{"formula": "gaseous SiBr(OMe)", "case": "name: bromo(methoxo)silicon", "xc": "binary-encounter-Bethe (BEB) theory on G0W0 levels//ωB97X-D3(BJ)", "remark": "not checked against measurements", "total electron ionization cross section at 70 eV [Å²]": 12.3, "total electron ionization cross section at 100 eV [Å²]": 11.7, "total electron ionization cross section at 200 eV [Å²]": 9.04, "total electron ionization cross section at 500 eV [Å²]": 5.19, "total electron ionization cross section at 1000 eV [Å²]": 3.12}
{"formula": "gaseous Hf(OMe)4(OMe2)", "case": "name: (dimethyl ether)tetramethoxohafnium", "xc": "binary-encounter-Bethe (BEB) theory on Hartree-Fock orbitals with an ωB97M-V threshold", "remark": "not checked against measurements", "total electron ionization cross section at 70 eV [Å²]": 28.6, "total electron ionization cross section at 100 eV [Å²]": 28.6, "total electron ionization cross section at 200 eV [Å²]": 23.7, "total electron ionization cross section at 500 eV [Å²]": 14.3, "total electron ionization cross section at 1000 eV [Å²]": 8.79}
{"formula": "gaseous InCl2(OH2)", "case": "name: aquadichloroindium", "xc": "binary-encounter-Bethe (BEB) theory on G0W0 levels//ωB97X-D3(BJ)", "remark": "not checked against measurements", "total electron ionization cross section at 70 eV [Å²]": 13.7, "total electron ionization cross section at 100 eV [Å²]": 13.4, "total electron ionization cross section at 200 eV [Å²]": 10.8, "total electron ionization cross section at 500 eV [Å²]": 6.45, "total electron ionization cross section at 1000 eV [Å²]": 3.96}
{"formula": "gaseous CF2I2", "case": "name: difluorodiiodomethane", "xc": "binary-encounter-Bethe (BEB) theory on G0W0 levels//ωB97X-D3(BJ)", "remark": "not checked against measurements", "total electron ionization cross section at 70 eV [Å²]": 13.8, "total electron ionization cross section at 100 eV [Å²]": 13.3, "total electron ionization cross section at 200 eV [Å²]": 10.4, "total electron ionization cross section at 500 eV [Å²]": 6.14, "total electron ionization cross section at 1000 eV [Å²]": 3.73}
{"formula": "gaseous RhH(OAc)2", "case": "name: bis(acetato)hydridorhodium", "xc": "binary-encounter-Bethe (BEB) theory on G0W0 levels//ωB97X-D3(BJ)", "remark": "not checked against measurements", "total electron ionization cross section at 70 eV [Å²]": 22.1, "total electron ionization cross section at 100 eV [Å²]": 22.2, "total electron ionization cross section at 200 eV [Å²]": 18.6, "total electron ionization cross section at 500 eV [Å²]": 11.4, "total electron ionization cross section at 1000 eV [Å²]": 7.05}
{"formula": "gaseous RhCl(PF3)", "case": "name: chloro(trifluorophosphine)rhodium", "xc": "binary-encounter-Bethe (BEB) theory on G0W0 levels//ωB97X-D3(BJ)", "remark": "not checked against measurements; a ground state's spin is unsure", "total electron ionization cross section at 70 eV [Å²]": 14.9, "total electron ionization cross section at 100 eV [Å²]": 15.0, "total electron ionization cross section at 200 eV [Å²]": 12.7, "total electron ionization cross section at 500 eV [Å²]": 7.87, "total electron ionization cross section at 1000 eV [Å²]": 4.89}
{"formula": "gaseous Si(NMe2)(OMe)", "case": "name: (dimethylamido)(methoxo)silicon", "xc": "binary-encounter-Bethe (BEB) theory on G0W0 levels//ωB97X-D3(BJ)", "remark": "not checked against measurements", "total electron ionization cross section at 70 eV [Å²]": 16.7, "total electron ionization cross section at 100 eV [Å²]": 16.2, "total electron ionization cross section at 200 eV [Å²]": 12.8, "total electron ionization cross section at 500 eV [Å²]": 7.51, "total electron ionization cross section at 1000 eV [Å²]": 4.55}
{"formula": "gaseous ZnH(NHtBu)", "case": "name: (tert-butylamido)hydridozinc", "xc": "binary-encounter-Bethe (BEB) theory on G0W0 levels//ωB97X-D3(BJ)", "remark": "not checked against measurements", "total electron ionization cross section at 70 eV [Å²]": 17.4, "total electron ionization cross section at 100 eV [Å²]": 17.1, "total electron ionization cross section at 200 eV [Å²]": 14.1, "total electron ionization cross section at 500 eV [Å²]": 8.70, "total electron ionization cross section at 1000 eV [Å²]": 5.43}